Calculated properties

Task: estimate the DFT (r2SCAN) result for amorphous Ni55N31Si14 (remark: a learned potential made the glass; this method failed its lab check).
Answer: thermal conductivity at 300 K 3.40 W/m-K, electronic thermal conductivity κe at T = 300 K 2.73 W/m-K and phononic thermal conductivity kph at 300 K 0.67 W/m-K

Task: estimate the DFT (r2SCAN) result for Zr0.53Hf0.34P0.13 metallic glass (remark: a learned potential made the glass; some cells are partly ordered; this method failed its lab check).
Answer: thermal conductivity at 300 K 4.59 W/m-K, electronic thermal conductivity κe at T = 300 K 4.16 W/m-K and phononic thermal conductivity kph at 300 K 0.42 W/m-K

Task: estimate the DFT (r2SCAN) result for Ni0.51Ta0.24Zr0.14P0.11 metallic glass (remark: a learned potential made the glass; this method failed its lab check).
Answer: thermal conductivity at 300 K 4.38 W/m-K, electronic thermal conductivity κe at T = 300 K 3.84 W/m-K and phononic thermal conductivity kph at 300 K 0.54 W/m-K

Task: estimate the DFT (r2SCAN) result for Ti0.4Al0.35C0.25 metallic glass (remark: a learned potential made the glass; this method failed its lab check).
Answer: thermal conductivity at 300 K 4.16 W/m-K, electronic thermal conductivity κe at T = 300 K 3.33 W/m-K and phononic thermal conductivity kph at 300 K 0.83 W/m-K

Q: What does DFT (r2SCAN) give for Ni0.45Hf0.31P0.24 metallic glass (remark: a learned potential made the glass; this method failed its lab check)?
A: The thermal conductivity at 300 K is 3.37 W/m-K, the electronic thermal conductivity κe at T = 300 K is 2.94 W/m-K and the phononic thermal conductivity kph at 300 K is 0.43 W/m-K.

Task: estimate the DFT (r2SCAN) result for a-Ni0.48B0.29P0.23 (remark: a learned potential made the glass; this method failed its lab check).
Answer: thermal conductivity at 300 K 4.19 W/m-K, electronic thermal conductivity κe at T = 300 K 3.55 W/m-K and phononic thermal conductivity kph at 300 K 0.64 W/m-K

Q: What does DFT (r2SCAN) give for amorphous Zr79Si21 (remark: a learned potential made the glass; this method failed its lab check)?
A: The thermal conductivity at 300 K is 4.64 W/m-K, the electronic thermal conductivity κe at T = 300 K is 4.11 W/m-K and the phononic thermal conductivity kph at 300 K is 0.53 W/m-K.

Task: estimate the DFT (r2SCAN) result for W0.45B0.32Ta0.23 metallic glass (remark: a learned potential made the glass; this method failed its lab check).
Answer: thermal conductivity at 300 K 4.71 W/m-K, electronic thermal conductivity κe at T = 300 K 4.19 W/m-K and phononic thermal conductivity kph at 300 K 0.52 W/m-K